PET-OMat-S (machine-learned potential) gives NiRhMg4 [P4/mmm] a heat of formation of -0.26 eV/atom.
DFT (PBEsol) gives ZnLiKTe2 [I-4m2] a heat of formation of -0.83 eV/atom.
BEEF-vdW gives MgCd4Se5 [I-4] (remark: doubtful: it includes the strain energy of another functional's geometry) a heat of formation of -0.74 eV/atom.
r2SCAN+rVV10 gives a 2D sheet of Zr2Hf3S5Se5 [Cm] (1 ML) (remark: doubtful: it includes the strain energy of another functional's geometry) a heat of formation of -1.65 eV/atom.
DFT-LDA predicts that NiFeCaAs2 [I-4m2] (remark: not the ground state; doubtful: it includes the strain energy of another functional's geometry) has a heat of formation of -0.64 eV/atom.
WC predicts that Ba4Te3Se [Im-3m] (remark: doubtful: it includes the strain energy of another functional's geometry) has a heat of formation of -1.70 eV/atom.
DFT (PBEsol) predicts that Ba4Pd8As4BiSb3 [Amm2] (remark: doubtful: it relaxed to a cell whose proportions differ from the given one's by over 8%) has a heat of formation of -0.78 eV/atom.
r2SCAN+SOC gives ZnRuBaP [P4/nmm] (remark: doubtful: it includes the strain energy of another functional's geometry) a heat of formation of -0.69 eV/atom.
r2SCAN+rVV10 predicts that a sheet of NbW2S3Te3 [Cm] (1 layer) has a heat of formation of -0.56 eV/atom.
SevenNet-l3i5 (machine-learned potential) predicts that PbN3Br [P21/m] has a heat of formation of -0.05 eV/atom.
TM gives VNbY2Se8 [I-4] a heat of formation of -0.98 eV/atom.
r2SCAN+D3(BJ) gives NbSe2I2 [C2/m] a heat of formation of -0.81 eV/atom.
rVV10 predicts that a 2D sheet of HfSbS4 [C2/m] (1 ML) has a heat of formation of -0.86 eV/atom.
SevenNet-0 (machine-learned potential) gives rhombohedral BiAlO3 [R3c] a heat of formation of -2.12 eV/atom.
DFT (r2SCAN) predicts that perovskite calcium hafnium sulfide has a heat of formation of -2.06 eV/atom.
hybrid DFT (HSE06) predicts that Sn3Ni10 [P63/m] has a heat of formation of -0.08 eV/atom.
PET-OMAD-S (machine-learned potential) predicts that RuTa2N3 [P-62m] has a heat of formation of -0.89 eV/atom.
DFT (r2SCAN) predicts that Zn10Au3PdMg2 [Cm] has a heat of formation of -0.24 eV/atom.
hybrid DFT (HSE06) gives Y4CaBaO8 [F-43m] a heat of formation of -3.44 eV/atom.
DFT (r2SCAN) predicts that AlHg3Sr2 [P-6m2] has a heat of formation of -0.47 eV/atom.
BEEF-vdW predicts that In3Ga2NiLu3 [P-62m] (remark: doubtful: it includes the strain energy of another functional's geometry) has a heat of formation of -0.46 eV/atom.
hybrid DFT (HSE06) predicts that AlGaAu2Ca [I-4m2] (remark: doubtful: it includes the strain energy of another functional's geometry) has a heat of formation of -0.58 eV/atom.
r2SCAN+D3(BJ) predicts that Sc2NO [C2/c] has a heat of formation of -2.86 eV/atom.
PET-OMat-S (machine-learned potential) gives TlAuSb [Pna21] a heat of formation of -0.10 eV/atom.
DFT (PBEsol) predicts that PdPt5 [P4/mmm] has a heat of formation of -0.01 eV/atom.
DFT (r2SCAN) predicts that Ru8Si3Ge [Pm] has a heat of formation of -0.32 eV/atom.
DFT (PBEsol) gives AlGaS2Se [Cc] a heat of formation of -0.81 eV/atom.
PET-OMAD-S (machine-learned potential) predicts that InRu3Sc2 [Cmmm] has a heat of formation of -0.34 eV/atom.
r2SCAN+D3(BJ) gives V2Te3 [C2/m] a heat of formation of -0.36 eV/atom.
DFT (r2SCAN) predicts that CaFe2BiO6 [R3] has a heat of formation of -1.84 eV/atom.
PET-OMat-S+D3(BJ) (machine-learned potential) predicts that BiSbS2I2 [Pmn21] has a heat of formation of -0.59 eV/atom.
DFT (r2SCAN) gives Sc2Zn3In3 [Pmmm] a heat of formation of -0.37 eV/atom.